Simulation summary

Ba<sub>8</sub>Mn<sub>8</sub>O<sub>23</sub> (space group Amm2) | hybrid DFT (HSE06) | theoretical band gap: 3.27 eV
ScCoSb (space group F-43m) | DFT (r2SCAN) | theoretical band gap with spin-orbit coupling: 0.00 eV
AuSbSe (space group Pm) | DFT (r2SCAN) | interband ε2 (0.5 eV): 44 | interband ε2 (0.75 eV): 40 | interband ε2 (1 eV): 34 | interband ε2 (1.25 eV): 31 | interband ε2 (1.5 eV): 25 | interband ε2 (2 eV): 19
YAgAl (space group Pnma) | DFT (r2SCAN) | interband ε2 (0.5 eV): 44 | interband ε2 (0.75 eV): 46 | interband ε2 (1 eV): 37 | interband ε2 (1.25 eV): 29 | interband ε2 (1.5 eV): 20 | interband ε2 (2 eV): 11
InPaPd6 (space group P4/mmm) | DFT (r2SCAN) | field gradient Vzz (In): 0.52 ×10²¹ V/m² | field gradient's asymmetry (In): 0.00 | quadrupole coupling size (In): 9.68 MHz | highest NQR line (In): 1.61 MHz
Mg8PtGe2 (space group C2/m) | DFT (r2SCAN) | interband ε2 (3 eV): 16 | interband ε2 (5 eV): 4.3
Te<sub>2</sub>SO<sub>4</sub>F<sub>6</sub> (space group P2<sub>1</sub>2<sub>1</sub>2<sub>1</sub>) | DFT (r2SCAN) | electron mass (along b): 3.6 m_e | electron mass (along a): 4.5 m_e | electron mass (along c): 14 m_e
Ba<sub>2</sub>MnNbO<sub>6</sub> (space group C2/c) | r2SCAN+U | bulk over shear modulus: 1.68 | longitudinal sound speed: 6.32 km/s | transverse sound speed: 3.64 km/s | mean sound speed: 4.05 km/s | Debye temperature: 507 K | minimum lattice thermal conductivity: 1.3 W/(m K)